DFT results

When NO adsorbed on Al-terminated NiAl(100) is calculated with optB88-vdW//rev-vdW-DF2 (remark: the same calculation in rev-vdW-DF2 missed its lab check on binding energies), the harmonic free energy of adsorption at 10 Pa (200 °C) is -2.88 eV, the harmonic free energy of adsorption at 10 Pa (300 °C) is -2.62 eV and the harmonic free energy of adsorption at 10 Pa (400 °C) is -2.36 eV.